Calculated properties

elementary step Al(C2H5)3* → Al(C2H5)2* + C2H5* on Al3Sc(111) (Al/Sc termination) precovered with 2.5 Cp per nm², surface cell area 2.03 nm² / harmonic transition-state theory on optB88-vdW//rev-vdW-DF2 (remark: the same calculation in rev-vdW-DF2 missed its lab check on clean surfaces' barriers; any barrier to entering the layer is left out; may be too fast, as any rise to the separated fragments isn't counted) / log10 of the unblocked reaction probability per gas-surface encounter at 300 °C (no blocking by the layer): -0.5
hexagonal La2O3 [P-3m1], Zr–N complex (ZrLa–NO), charge 0, on the O site with 4 La at 2.37 to 2.45 Å, atom: Zr with 1 N at 1.97 Å and 3 O at 2.05 Å, part of the defect / r²SCAN / QTAIM atomic charge of Zr in the ground state: 2.35 e
bare HfO2(-111) slab of the monoclinic polymorph, reaction WF5* → WF4* + F* (further dissociation; following WF6 → WF5* + F*; the grafted W is bonded to two O of the surface), 1.31 nm² surface cell / HSE06-D3(BJ)//r2SCAN+rVV10 (remark: not checked against measurements; the saddle may be that of another motion) / E_a: 0.24 eV / reverse reaction barrier: 1.06 eV / max(E_j − E_i) over all states i and later states j of the reaction path: 0.24 eV
V_O–N complex near the a-ZrO2/a-SiO2 interface, distance from interface 1 into the amorphous ZrO2: 0.3 Å / HSE (remark: one site in one model; the passivant doesn't stay bonded at the defect) / spin-only total magnetic moment of the supercell, charge state +5: 0.00 μ_B / shortest bond length of the N atom, to O, charge state +5: 1.177 Å / IAO partial charge on N (charge state +5): 0.30 e
alpha-Al2O3, Mg–Cl complex (MgAl–ClO), charge +1, spin 1/2, about C1 symmetry, nucleus: Al with 6 O at 1.82 to 2.03 Å, 1.86 Å from the atom with the most spin / PBEsol on HSE06 geometries (remark: this charge is never the stable one; the isotropic part lacks core polarization) / ²⁷Al isotropic hyperfine coupling constant: -18.7 MHz / axial part b of the aluminum-27 hyperfine interaction (A∥ = A_iso + 2b): 0.51 MHz
InP [F-43m], lithium interstitial at a coherent twin boundary (CTB) lying on (111), rotation twin, q = +1 / PBEsol on rescaled r2SCAN geometries (VASP) (remark: not checked against measurements; uncertain by about 0.005 eV from the potential step across the fault) / minimum segregation energy over sites in the planar fault, for the side of the polar fault on which the defect has the lower energy, negative if bound to the fault: 0.005 eV / minimum segregation energy over sites near the planar fault, for the side of the polar fault on which the defect has the lower energy, negative if bound to the fault: -0.005 eV
Rh(C2H4)2 adsorbed on Rh(100) / rev-vdW-DF2 (remark: this method missed its lab check) / formation energy E_f with respect to solid rhodium and gaseous CH4 and H2: 2.59 eV
CoCp(CO)2 adsorbed on bare wurtzite ZnO(10-10), adsorbed without dissociation, 0.75/nm² / rev-vdW-DF2//r2SCAN+rVV10 (remark: not checked against measurements) / E_slab+ads − E_slab − E_ads,free: -1.69 eV
the product complex of the gas-phase abstraction MoO2F2 + SiCl3 → MoO2F + SiCl3F, doublet / PW6B95-D3(BJ)//ωB97X-D3(BJ) (remark: not checked against measurements) / enthalpy at 298 K with respect to the infinitely separated reactants: -105.5 kJ/mol
C-type Sc2O3, H interstitial (H(i)), M_tot = 0 μ_B at q = +1, M_tot = 1 μ_B at q = 0 / HISS (remark: one charge is never the lowest (negative U); from an extrapolated curve; such values missed their lab check) / relaxation energy in charge state 0, from the equilibrium geometry of charge state +1: 4.09 eV
N vacancy with added H and F near the interface of Si3N4 on Si(001), d_int = 0.1 Å (in Si, from interface #1) / HSE (remark: one site in one model; not checked against measurements) / energy of the passivation reaction with H2 and F2 molecules as atom reservoirs, Fermi level at the mid-gap of Si, exothermic < 0: -5.51 eV / passivation reaction energy (negative if exothermic) from HF (Fermi level at mid-gap of Si): -2.60 eV
diamond cubic Si [Fd-3m], Pt on Si's site next to Te on Si's site, net spin 1 μB at charge +1 and 0 μB at charge 0 / HISS (remark: the spin is unsure; from an extrapolated curve; such barriers missed their lab check, and real ones can be far lower) / classical hole capture barrier at charge 0 from the configuration coordinate diagram: 0.48 eV
Pd2Si [P-62m], Fe-for-Pd substitution (FePd), most favorable crystallographically distinct site, rich conditions limited only by the pure elements or spontaneous vacancies, no other intermetallics or compounds included / RPBE on r2SCAN geometries (remark: not checked against measurements) / heat of solution of bulk iron at the Pd-rich limit: 1.21 eV / heat of solution of bulk iron at the Si-rich limit: 0.22 eV
(CH3)3CNH2* → CH3C(CH2)(CH3)NH2* + H* on acac-precovered Ru(0001) (2.5 acac/nm²), 1.59 nm² cell, acac: acetylacetonate / optB88-vdW//rev-vdW-DF2 (remark: the same calculation in rev-vdW-DF2 missed its lab check on clean surfaces' barriers) / reaction barrier measured from the adsorbed reactant: 0.37 eV
aqueous conversion of [Ti(C10H14N2O8)(H2O)2]²⁺ (dodecahedral, singlet, ligand bound by 2 amine N and 4 carboxyl O, protonated at carboxyl O ×2) to [TiO(C10H16N2O8)]²⁺ (capped trigonal prismatic, singlet, ligand bound by 2 amine N and 4 carboxyl O, protonated at carboxyl O ×4), balanced by liquid water; ligand, in any protonation state: ethylenediaminetetraacetate / r2SCAN-D4/SMD//B3LYP-D4 with no outer waters (remark: not checked against measurements) / ΔG⦵ at 25 °C: 27.9 kJ/mol
amorphous Ga-Zn-O with Ga:Zn = 5:1, O atom (bonded to 1 Ga and 2 Zn; 3.47 Å from the defect) at interstitial H (charge -1; as a hydroxyl; nearest metals Ga at 2.5 Å, Ga at 2.8 Å, Ga at 2.8 Å, Ga at 2.8 Å and Zn at 3.2 Å) / r²SCAN (remark: not checked against measurements; a learned potential made the glass; metals trap two of the electrons; without the cell's charged background, about 0.2 eV higher per unit of positive charge; with the core hole its sign may differ) / initial-state chemical shift of the O 1s binding energy from its mean in the defect-free film: -0.18 eV / change in the atom's initial-state O 1s binding energy on introducing the defect: 0.10 eV
otherwise Cl-saturated Ge(001)(2×1), reaction SiH3CH3(g) → SiH3* + CH3* (dissociative adsorption) at the two atoms of one dimer (bare Ge and bare Ge), 2.56 nm² surface cell / r2SCAN+rVV10 / new Si-Ge bond length in the product: 2.39 Å / new C-Ge bond length in the product: 1.96 Å
Zn substituting for Hf near the a-HfO2/a-In3GaZn2O8 interface, at a depth of 0.1 Å in amorphous In3GaZn2O8 from interface 1, 6-fold coordinated by O / HSE (remark: one site in one model; shallow levels aren't counted) / q(E_F = E_VBM), a-In3GaZn2O8: 0.00 e / q(E_F = E_CBM), a-In3GaZn2O8: -2 e
an extra N atom in amorphous TaC, mean over cells / r2SCAN on a learned potential's geometries (remark: the chain of hops may not join up in DFT; an unconverged hop may be higher; a learned potential made the glass) / mean jump length along the easiest percolating path: 1.3 Å
vacant O site near the boundary between non-crystalline ZrO2 and non-crystalline Al2O3, at a depth of 2.0 Å in amorphous ZrO2 from interface 1, 3-fold coordinated by Zr / HSE (remark: one site in one model; this method missed its lab check) / Fermi contact coupling of 91Zr at the atom carrying the most spin, charge state +1: -205.6 MHz
bare (110) surface of NiAl, ordered monolayer of the thiol C10H5F17S (R-SH → RS* + ½ H2, R = 1H,1H,2H,2H-perfluorodecyl), Γ = 2.89 molecules nm⁻², 1/cell / rev-vdW-DF2 (remark: this kind of calculation missed its lab check) / molecular layer thickness, taken as the vertical distance from the uncoated surface's top atom to the layer's top atom, H not counted: 11.6 Å
transition state of the gas-phase protolysis Rh(EtCp)(cod) + HCl → Rh(cod)Cl + EtCpH, singlet path; EtCpH: 1-ethylcyclopentadiene, cod: 1,5-cyclooctadiene / ωB97X-D3(BJ) / r_H–C (forming bond): 1.24 Å / Mayer bond order (MBO) of the H–C bond being formed: 0.60
LiIr3 [Imm2] / HSE (remark: not checked against measurements) / (ρ₀λ)_a, constant mean free path: 5.59 ×10⁻¹⁶ Ω m² / (ρ₀λ)_b, constant mean free path: 11.4 ×10⁻¹⁶ Ω m² / c-axis ρ₀λ figure of merit in the constant-mean-free-path approximation: 8.93 ×10⁻¹⁶ Ω m² / direction-averaged ρ₀λ product (constant mean free path approximation): 7.93 ×10⁻¹⁶ Ω m²
BN [F-43m], lattice B atom given an initial recoil energy, PKA coordinated by 4 N, 184-atom supercell, 0 K, recoil about 3° off [110] and 38° from the direction to a bonded neighbor, impact parameter 0.1 Å with the B atom 2.5 Å ahead, single trajectory, PKA energy 27.1 eV / r2SCAN molecular dynamics / E_kin of the PKA at 2.05 fs: 23.89 eV / E_kin of the PKA at 3.08 fs: 20.36 eV / E_kin of the PKA at 4.72 fs: 15.69 eV / E_kin of the PKA at 7.25 fs: 11.37 eV / E_kin of the PKA at 10.2 fs: 6.48 eV / E_kin of the PKA at 15.08 fs: 3.26 eV